Simulation summary

InSe₃ (space group P1), n-type carriers / r2SCAN + SOC (remark: The undoped crystal's own electrons and holes change the coefficient by 10 μV/K or more up to 10¹⁸ per cm³ at 900 K, and the second set's often at heavier doping and lower temperature too. Those values hang on the gap, and on giving electrons and holes the same relaxation time. r2SCAN usually makes a gap too narrow. HSE06 gives these bands a gap of 1.40 eV) / maximum PF/τ at 300 K: 6.0 ×10¹⁰ W/(m K² s) / maximum PF/τ at 600 K: 16 ×10¹⁰ W/(m K² s) / maximum PF/τ at 900 K: 24 ×10¹⁰ W/(m K² s)